Calculated properties

Task: estimate the HSE result for the (110) surface of AgCu4Zn5 (P4/mmm) (6.0 Å film) (remark: doubtful).
Answer: work function 4.45 eV